Task: estimate the PET-MAD-S 1.6 (machine-learned potential) result for B1 BeTe.
Answer: V/N 19.4 Å3/atom

Task: estimate the DFT (PBEsol) result for GeHf₃O₈ (space group C2) (applied [001]–[010] shear of +1.12%).
Answer: average electron effective mass 0.71 m_e